First-principles data

Ag2Bi2CuFeO8 (P-4) was studied in PET-OMat-S (machine-learned potential), where its volume equals 16.2 Å³ per atom.

C18H10Cl2N2 (P21/c) was studied in HSE06+D3, where its calculated smallest direct gap equals 3.014 eV and its hole mass (harmonic mean over directions) equals 3.442 m_e.

Within PBEsol+DMFT, Cl5MoORb2 (I4mm) (on the lattice of Cs2MoOCl5) is found to have a calculated band gap of 0.91 eV.

Mg6TeSe5 (C2/m) was studied in PBEsol (remark: doubtful), where its mean electron effective mass equals 0.27 electron masses.

C2Cl4N3P (Cmcm) was studied in evGW0@r2SCAN, where its calculated smallest direct gap equals 6.753 eV.

Ag2BaSb2Sr (P-3m1) was studied in SCAN (remark: doubtful: it includes the strain energy of another functional's geometry), where its formation energy equals -0.88 eV per atom.

Within r2SCAN, HfNiSi3 (P2/m) (+0.8% biaxial strain in the (100) plane) is found to have a volume of 14.8 Å³ per atom.

CaTiBr5 (C2/c) was studied in r2SCAN, where its formation energy equals -1.85 eV per atom.